First-principles data

| formula | symmetry | theory | largest atomic magnetic moment [Bohr magnetons] | magnetization [T] | ferromagnetic stabilization energy relative to the lowest competing magnetic order [meV per magnetic atom] |
|---|---|---|---|---|---|
| BaLaCrO4 | Cmc2_1, #36 | r2SCAN+U | 2.34 | 0.00 | -84 |